DFT results

- Pb5Si4C3 (Pm, No. 6): r²SCAN volume 23.1 Å³ per atom
- Hf3ZrO8 (I-42m), +2% biaxial strain in the (001) plane, other dimensions held: LDA mean electron effective mass 0.78 electron masses
- Ba2PVN4 (P4mm): r²SCAN lattice constant a 3.968 Å, lattice constant c 7.683 Å, density 5.662 g/cm³, mean distance to the nearest neighbour 2.057 Å
- RuF2I2 (Cmmm, No. 65): HISS (remark: not the ground state) net magnetic moment 0.40 μB per atom
- rocksalt NbC, +0.8% biaxial strain in the (110) plane: MACE-MPA-0 (machine-learned potential) energy relative to the unstrained cell 2.688 meV/atom, mean in-plane stress, positive in tension 4.655 GPa
- Eu2H3Cl (P-3m1): HSE06 volume 16.1 Å³ per atom
- SnGe3Si6 (Imm2), +1.5% shear strain between [001] and [010]: HSE06 computed band gap 0.71 eV
- ordered Ba0.5Sr0.5TiSn2O6 (I4mm, No. 107), +1% biaxial strain in the (001) plane: M06-2X computed band gap 5.32 eV
- Al5Te6 (C2/m, No. 12): PBEsol density of states within about 0.4 eV of the Fermi level 0.282 states/eV per atom, shear modulus (Hill average) 30.54 GPa, Young's modulus (Hill average) 76.73 GPa, Poisson's ratio (Hill average) 0.256, longitudinal speed of sound in a polycrystal 4.160 km/s, transverse speed of sound in a polycrystal 2.381 km/s
- Ti4SnS10 (C2/m, No. 12), +1.2% biaxial strain in the (001) plane: PET-MAD-S 1.6+D3(BJ) (machine-learned potential) volume 20.2 Å³ per atom
- NiAg2Mn2O6 (R3, No. 146): PBEsol+DMFT computed band gap 2.15 eV
- CuO2F (C2221, No. 20): vdW-DF-C09 computed band gap 0.00 eV
- Sc3BiSeS5 (P21/m, No. 11): GLLB-SC hole mass (harmonic mean over directions) 1.320 m_e
- Ca8Mg5Zn (Cmmm), at 2 GPa: r²SCAN computed band gap 0.00 eV
- Zr2Ni4GaSb (P-3m1, No. 164), +2% uniaxial strain along [1-100], other dimensions held: r2SCAN+rVV10 density of states within about 0.2 eV of the Fermi level 0.518 states/eV per atom
- IrNi6Ag (P4/mmm): HSE06 computed band gap 0.00 eV